Calculated properties

With one-shot HSE06 on r2SCAN+rVV10 orbitals and geometries, we obtain for a free film of layered hexagonal (P63/mmc) GaN (clean surfaces, from bulk and surface energies only) (remark: the same calculation in r2SCAN+rVV10 missed its lab check; rough under about 2 nm) a thickness below which it is more stable than the wurtzite (P63mc) phase (at that phase's density) of 0.85 nm.

With r2SCAN molecular dynamics, we obtain for a recoil event initiated on the molybdenum sublattice of MoS2 (2H, PKA with 6 S neighbours, 150 atoms, T = 0 K, r2SCAN+rVV10 lattice, ≈3° from the reverse of one bond vector, 42° from the closest bond vector, θc = 47°, passing 1.3 Å from the S atom 3.8 Å ahead) a peak kinetic energy of the most energetic secondary recoil for a primary recoil of 27.1 eV of 4.2 eV and a peak kinetic energy of the most energetic secondary recoil for a primary recoil of 29.7 eV of 4.5 eV.

With LAK on r2SCAN geometries, we obtain for F-43m AlSb containing 5.4×10²⁰ cm⁻³ of Cd_Al defects (3.12% of Al sites) (periodic dopant array, charge state q = 0, cell fixed to the undoped r2SCAN+rVV10 lattice, no SOC) (remark: the same calculation in HSE06 missed its lab check) a calculated Eg(charged) − Eg(neutral) for the undoped host with as many holes in jellium of 0.014 eV, an optical effective mass m*_opt of the dopant-free host with as many holes and a uniform neutralizing background of 0.422 m₀ and an unscreened free-carrier plasma energy of the dopant-free host under p-type jellium doping to the same carrier concentration of 1.32 eV.

Calculations on Ta in an interstitial position (Ta_i) in orthorhombic Sb2Se3 [Pnma] with DFT-HSE06 (remark: this charge state isn't settled) yield a shortest Ta–Se bond length, q = +5 of 2.40 Å and a shortest Ta–Se bond length, q = -1 of 2.34 Å.

Calculations on Sn on Hf's site next to Sn on Hf's site in monoclinic HfO2 [P21/c] (charge +1, spin 1/2, about C1 symmetry) with PBEsol on HSE06 geometries yield an integrated spin density summed over all Hf sites of -0.04 electrons, an integrated spin density summed over all O sites of 1.05 electrons and an integrated spin density summed over all Sn sites of -0.01 electrons.

Calculations on an O dangling bond (backed by one Si) with added OH near the interface of SiO2 on Si(001) (model 2) (within non-crystalline SiO2, 3.8 Å from interface no. 2) with HISS (remark: one site in one model; the site was built around H, so may be tight; a lower structure may be missing; not checked against measurements) yield a BE relative to a free OH radical (positive = bound), charge state 0 initial and final of 1.89 eV.

Calculations on Ni(CH3)Cl(ads) on Ni2Al3(10-11) with Al termination with r2SCAN+rVV10//rev-vdW-DF2 (remark: the same calculation in rev-vdW-DF2 missed its lab check) yield a formation energy referenced to solid Ni and gas-phase CH4, HCl and H2 of -2.18 eV.

With DFT-r2SCAN, we obtain for Be impurity in TaC [Fm-3m] (chemical potentials bounded by the elemental phases or spontaneous vacancy formation, competing compounds not considered) (remark: this method missed its lab check; this route is in doubt) an equilibrium activation energy Q for diffusion via Ta vacancies in the Ta-rich limit, measured from its lowest-energy site of 7.37 eV and an activation energy for Ta-vacancy-mediated diffusion at equilibrium under C-rich conditions, referenced to the most stable site of 6.22 eV.

Calculations on the Ga-Si pair (Ga_Ge–Si_Ge) in tetragonal GeO2 (charge +1, spin 1, about Cs symmetry, nucleus: O with 1 Si at 1.85 Å, 1 Ge at 2.07 Å and 1 Ga at 2.10 Å, 3.09 Å from the atom with the most spin) with PBEsol on HSE06 geometries (remark: not a gapped ground state in this method) yield a ¹⁷O Fermi contact term of -10.1 MHz, an anisotropic ¹⁷O hyperfine coupling constant b (A∥ = a + 2b) of -34.5 MHz, a ¹⁷O quadrupole coupling constant of -3.15 MHz and a local spin population from Voronoi analysis of 0.459 electrons.

Calculations on the reaction NH2* + H2S → SH* + NH3 (surface group's replacement) on amorphous Si3N4 with 4.3 NH2 and 4.3 NH per nm² (1.16 nm² cell) with transition-state theory on rev-vdW-DF2//r2SCAN+rVV10 (remark: not checked against measurements; a higher saddle may lie on the way; its edge-sharing tetrahedra may be unusually reactive; one patch of a glass that a learned potential made) yield a common logarithm of the reaction rate in s⁻¹ per open site under 1 Torr of reactant gas at 100 °C of -5.3, a common logarithm of the reaction rate in s⁻¹ per open site under 1 Torr of reactant gas at 200 °C of -3.8, a common logarithm of the reaction rate in s⁻¹ per open site under 1 Torr of reactant gas at 300 °C of -2.9, a common logarithm of the reaction rate in s⁻¹ per open site under 1 Torr of reactant gas at 400 °C of -2.2, a log_10 k(100 °C) for barrier crossing by the adsorbed reactant (k in s⁻¹) of -1.3 and a log_10 k(200 °C) for barrier crossing by the adsorbed reactant (k in s⁻¹) of 1.4.

Calculations on YCoSi2 [Cmcm] ((101) top surface, current along [10-1], single crystal with fully diffuse surfaces) with r2SCAN + a Boltzmann size-effect model (remark: not checked against measurements; its bulk resistivity comes from a calculation that missed its lab check) yield a ρ(295 K) of a square wire, w = h = 5 nm of 33.1 micro-ohm cm, a ρ(295 K) of a square wire, w = h = 10 nm of 25.2 micro-ohm cm and a ρ(295 K) of a square wire, w = h = 20 nm of 21.4 micro-ohm cm.

With HSE06 on r2SCAN geometries, we obtain for an O atom (bonded to 2 In and 2 Zn; 2.89 Å from the defect) at an O vacancy holding one H (charge +1; as H on metal; the missing O was bonded to 1 In and 3 Zn; nearest metals Zn at 1.7 Å, Zn at 2.2 Å, In at 2.2 Å, Zn at 2.5 Å and Zn at 3.2 Å) in non-crystalline In-Zn oxide of metal composition In:Zn = 1:3 (remark: such values missed their lab check; a learned potential made the glass) a ¹⁷O QCC (C_Q) of -3.06 MHz.

With ωB97M-V//ωB97X-D3(BJ), we obtain for the gas-phase dissociation CoFCl(tmeda)⁺ → CoFCl⁺ + tmeda (tmeda: tetramethylethylenediamine) (remark: not checked against measurements) an energy change on dissociation at 0 K of 5.52 eV.

With transition-state theory on r2SCAN+rVV10, we obtain for one N2 molecule in amorphous TiSi2O6 (remark: not checked against measurements; a learned potential made the glass; uncertain by an order of magnitude or more; a real film may be far more permeable) a log₁₀[P/(mol m⁻¹ s⁻¹ Pa⁻¹)] for the dilute gas at 25 °C, 5-cell median of -33.8, a log₁₀[P/(mol m⁻¹ s⁻¹ Pa⁻¹)] for the dilute gas at 200 °C, 5-cell median of -27.0, a log₁₀[P/(mol m⁻¹ s⁻¹ Pa⁻¹)] for the dilute gas at 400 °C, 5-cell median of -23.5 and a log₁₀[P/(mol m⁻¹ s⁻¹ Pa⁻¹)] for the dilute gas at 900 °C, 5-cell median of -19.8.

Calculations on the etch step (*Si)2GeCl2 + HCl(g) → (*Si)GeCl3 + *SiH (HCl breaking the Ge-Si back bond; once the site has reacted with 1 HCl) on chlorine-passivated Si0.5Ge0.5(100)-2×1 surface with a single Cl bonded to every dimer atom (site: Ge, initial bonds: Cl 2.17 Å, Cl 2.19 Å, Si 2.41 Å, Si 2.43 Å, bond broken: 2.43 Å, cell area: 1.22 nm²) with HSE06-D3(BJ)//r2SCAN+rVV10 with a ωB97M-V cluster correction (remark: not checked against measurements; includes the strain of a crowded layer; one random arrangement of the alloy) yield an E_ads of the reactant (negative if bound) of -0.19 eV and a product energy minus the sum of the isolated reactant energies of -0.38 eV.

Calculations on GaAlAs2:Se (P-4m2, 6.25% of As sites, [Se] = 1.4×10²¹ cm⁻³) (periodically doped ordered alloy, neutral impurities, r2SCAN cell parameters from before doping, excluding SOC) with LAK on r2SCAN geometries (remark: not checked against measurements) yield a M_rms·V_cell for dopant scattering of electrons (q = 1.11 Å⁻¹, states 0.00 eV from Ec) of 41 eV Å³.

Calculations on Zr on Al's site next to interstitial H in α-Al2O3 [R-3c] (charge -2, spin 1, about C3 symmetry, nucleus: Al with 6 O at 1.83 to 2.02 Å, 3.44 Å from the atom with the most spin, mean of 3 alike) with r2SCAN on HSE06 geometries (remark: the isotropic part lacks core polarization) yield an isotropic component of the aluminum-27 hyperfine interaction of 5.52 MHz and a ²⁷Al dipolar hyperfine coupling b (A∥ = a_iso + 2b) of 0.51 MHz.

Calculations on W_i in amorphous HfAl2O5 (q = +3, ensemble mean over amorphous models, lowest-energy site in each) with DFT-r2SCAN (remark: a learned potential made the glass) yield a q_Bader(W) of 1.95 e and a N↑ − N↓ of 1 μ_B.

With ωB97M-V/SMD//B3LYP-D4, we obtain for the aqueous cleavage of the Si-H bond of SiH-H on an edge of a ten-atom cage cut from silicon and capped with H, as on a (100) face (a cluster model of silicon) by OH⁻ with N(CH3)4⁺ (3 more waters included explicitly, 1 mol dm⁻³ etchant with its components already associated, proceeds associatively) (remark: this method missed its lab check) an electronic energy change from the isolated reactants to the product complex of -110.8 kJ mol⁻¹.

With LC-ωPBE-D3(BJ)/SMD//B3LYP-D4, we obtain for In-O bond breaking by HF2⁻(aq) in In2O3 modeled as an In(OH)2(H2O)-OIn(OH)2(H2O) cluster (pathway with the entering group first bound to the metal, at 1 M etchant with 3 more explicit waters) (remark: this method missed its lab check; the metal has fewer neighbors than in many solids, so may react far more easily than its film; the metal may hold too few waters; ωB97M-V's barriers on metals are below measured ones; forms with a further bridge, which can be much lower, were left out) a maximum Gibbs energy rise from the reactants or any minimum to a later transition state at 25 °C of 35.4 kJ mol⁻¹ and a log10 of the Eyring rate constant per bond (s⁻¹) at 25 °C and 1 M etchant of 6.6.

Calculations on the band of the umbrella of CH3 bonded to N (2 modes per cell) at the reacting site after the step SiMe3(NMe2) → SiMe3* + NMe2* on clean Al(111) surface (in-plane cell area of 1.1 nm²) with r2SCAN+rVV10 (remark: such values missed their lab check in r2SCAN+rVV10; the product may have lower forms) yield an intensity-weighted harmonic frequency ΣI_iω_i/ΣI_i of 1438 cm^-1 and a harmonic freq. (deuterated, H → D) of 1098 cm^-1.

Calculations on an ordered monolayer of the phosphonic acid C10H6F17O3P (R-PO(OH)2 → RPO3H* + H*, R = 1H,1H,2H,2H-perfluorodecyl, H* on a surface anion) on clean rutile SnO2(110) (surface density 2.33 molecules per nm², 1 in each cell) with BEEF-vdW on rev-vdW-DF2 geometries (remark: not checked against measurements; sensitive to the slab's thickness; protons moved, so the layer isn't quite the equation's product) yield a SAM formation energy per molecule vs the unfunctionalized surface and gas-phase precursor (negative if exothermic) of -3.95 eV.

With LAK on r2SCAN geometries, we obtain for an O atom (bonded to 2 In and 1 Ga; 2.80 Å from the defect) at interstitial H (charge +1; as a hydroxyl; nearest metals Ga at 2.4 Å, Ga at 2.4 Å, Ga at 2.7 Å, In at 3.1 Å and Ga at 3.1 Å) in amorphous phase of In-Ga-Zn-O with 1:4:1 cation stoichiometry (remark: such values missed their lab check; a learned potential made the glass) a ¹⁷O QCC (C_Q) of 4.73 MHz.

With ωB97M-V//ωB97X-D3(BJ), we obtain for the gas-phase dissociation CoF(iPr-amd) → Co(iPr-amd) + F (iPr-amd: N,N'-diisopropylacetamidinato) (remark: not checked against measurements) a D_0 of 5.63 eV.